Computed values

SevenNet-0 (machine-learned potential) predicts that orthorhombic Na2ZnGeO4 in C222_1 has a VRH shear modulus G of 22.68 GPa, a Young's modulus (Voigt–Reuss–Hill average) of 60.88 GPa, a Poisson's ratio νH in the Hill approximation of 0.342, a polycrystalline longitudinal elastic wave velocity vl of 5.090 km s⁻¹, a transverse sound velocity vt of the polycrystalline aggregate of 2.494 km s⁻¹ and a Debye temperature from elastic constants of 345.1 K. PET-OMat-S (machine-learned potential) gives monoclinic Al6PSb4As in Pm a VRH shear modulus G of 30.95 GPa, a Young's modulus (Voigt–Reuss–Hill average) of 78.22 GPa, a max. Γ phonon freq. (computed cell) of 384.2 cm^-1, an energy of mixing ΔE_mix (reference states: Al6PAs5 and Al6PSb5, both in space group Pm) of 13.87 meV/atom, a Poisson's ratio νH in the Hill approximation of 0.264 and a Vickers hardness HV from an empirical formula of 4.673 GPa. MACE-MPA-0+D3(BJ) (machine-learned potential) gives Ca3MgSi2 in Pn-3m a VRH shear modulus G of 22.96 GPa, a Young's modulus (Voigt–Reuss–Hill average) of 58.63 GPa, a max. Γ phonon freq. (computed cell) of 251.9 cm^-1, an energy of mixing ΔE_mix (reference states: Mg2Si and Ca2Si, both in space group Fm-3m) of 30.21 meV/atom, a Poisson's ratio νH in the Hill approximation of 0.277 and a polycrystalline longitudinal elastic wave velocity vl of 6.025 km s⁻¹. rigid-ion Morse (force field) gives rhombohedral MgZnSn2O6 in R3 a VRH shear modulus G of 64.36 GPa, a Young's modulus (Voigt–Reuss–Hill average) of 168.8 GPa, a second-order elastic constant C11 of 288.3 GPa, a second-order elastic constant C12 of 115.1 GPa, a second-order elastic constant C13 of 81.45 GPa and a second-order elastic constant C33 of 228.0 GPa. PET-OMat-S (machine-learned potential) gives K2LiP in Cmcm a VRH shear modulus G of 10.70 GPa, a Young's modulus (Voigt–Reuss–Hill average) of 26.90 GPa and a max. Γ phonon freq. (computed cell) of 509.8 cm^-1. GGA-PBE predicts that Sc3InGa2N6 in C2/m has a VRH shear modulus G of 120.6 GPa, a Young's modulus (Voigt–Reuss–Hill average) of 296.9 GPa and a max. Γ phonon freq. (computed cell) of 571.5 cm^-1. MACE-MPA-0 (machine-learned potential) gives monoclinic InCu3O2 in P2 a VRH shear modulus G of 7.73 GPa and a Young's modulus (Voigt–Reuss–Hill average) of 22.16 GPa. SevenNet-l3i5 (machine-learned potential) gives monoclinic In3Ga3TeSe5 in Pm a VRH shear modulus G of 19.11 GPa, a Young's modulus (Voigt–Reuss–Hill average) of 49.42 GPa, a max. Γ phonon freq. (computed cell) of 143.8 cm^-1, an energy of mixing ΔE_mix (reference states: InGaTe2 and InGaSe2, both in space group P2/m) of 3.924 meV/atom, a Poisson's ratio νH in the Hill approximation of 0.293 and a polycrystalline longitudinal elastic wave velocity vl of 3.324 km s⁻¹. PET-OMat-S+D3(BJ) (machine-learned potential) gives trigonal Tl3Al3P3Sb2As in P31m a VRH shear modulus G of 26.01 GPa, a Young's modulus (Voigt–Reuss–Hill average) of 67.26 GPa, a max. Γ phonon freq. (computed cell) of 403.0 cm^-1 and an energy of mixing ΔE_mix (reference states: TlAlPAs and TlAlPSb, both in space group P3m1) of -3.990 meV/atom. PET-OMat-S (machine-learned potential) gives rhombohedral ScTi3N4 in R-3m a VRH shear modulus G of 164.3 GPa, a Young's modulus (Voigt–Reuss–Hill average) of 404.7 GPa, a second-order elastic constant C11 of 462.6 GPa, a second-order elastic constant C12 of 139.1 GPa, a second-order elastic constant C13 of 150.4 GPa and a second-order elastic constant C33 of 458.7 GPa. PET-OMAD-S (machine-learned potential) predicts that monoclinic Ba3Pb2Ge7 in C2/m has a VRH shear modulus G of 18.85 GPa, a Young's modulus (Voigt–Reuss–Hill average) of 48.53 GPa, a max. Γ phonon freq. (computed cell) of 197.2 cm^-1, a Poisson's ratio νH in the Hill approximation of 0.287, a polycrystalline longitudinal elastic wave velocity vl of 3.006 km s⁻¹ and a transverse sound velocity vt of the polycrystalline aggregate of 1.643 km s⁻¹. PET-MAD-S 1.6+D3(BJ) (machine-learned potential) gives monoclinic HfTiCl8 in P2 a VRH shear modulus G of 8.17 GPa and a Young's modulus (Voigt–Reuss–Hill average) of 20.34 GPa.